Calculated properties

HSE06 on r2SCAN geometries gives a Ga atom (bonded to 5 O; 3.71 Å from the defect) at an O vacancy (charge 0; the missing O was bonded to 3 Ga; nearest metals Ga at 1.5 Å, Ga at 1.6 Å, Ga at 2.5 Å, Ga at 3.3 Å and Ga at 3.3 Å) in a-Ga2O3 (remark: such values missed their lab check; a learned potential made the glass) a quadrupole coupling C_Q of ⁷¹Ga of -26.4 MHz.

r²SCAN gives a Ga atom (bonded to 5 O; to 4 O without the defect; 3.51 Å from the defect) at interstitial H (charge -1; as a hydroxyl; nearest metals Zn at 2.3 Å, Zn at 2.6 Å, Zn at 2.6 Å, In at 2.7 Å and Zn at 2.9 Å) in amorphous InGaZnO4 (cooled at 3 K/ps) (remark: such values missed their lab check; a learned potential made the glass; metals trap two of the electrons, and in HSE06 such forms are almost never as stable as charge +1; includes a lasting rearrangement of the glass) a quadrupole coupling C_Q of ⁷¹Ga of -8.8 MHz and a field-gradient asymmetry η of 0.84.

r²SCAN predicts that a Ga atom (with a share of the trapped electrons; neighbours O at 1.90, 1.92 and 1.94 Å; nearest metal Ga at 2.42 Å; 1.83 Å from the defect) at an O vacancy (charge 0; the missing O was bonded to 4 Ga; nearest metals Ga at 1.8 Å, Ga at 2.1 Å, Ga at 2.3 Å, Ga at 2.3 Å and Ga at 3.2 Å) in amorphous indium-gallium oxide (1:2 In:Ga) (remark: such values missed their lab check; a learned potential made the glass) has a quadrupole coupling C_Q of ⁷¹Ga of -26.8 MHz and a field-gradient asymmetry η of 0.25.

r²SCAN gives a Ga atom (neighbours O at 1.83, 1.89 and 1.93 Å; H at 1.55 Å; nearest metal Ga at 3.11 Å; 1.55 Å from the defect) at an O vacancy holding one H (charge -1; as H on metal; the missing O was bonded to 3 Ga; nearest metals Ga at 1.4 Å, In at 2.1 Å, Zn at 2.4 Å, Ga at 3.3 Å and Ga at 3.4 Å) in amorphous In-Ga-Zn oxide (In:Ga:Zn = 1:3:2) (remark: such values missed their lab check; a learned potential made the glass; metals trap two of the electrons, and in HSE06 such forms are almost never as stable as charge +1) a quadrupole coupling C_Q of ⁷¹Ga of -27.5 MHz and a field-gradient asymmetry η of 0.38.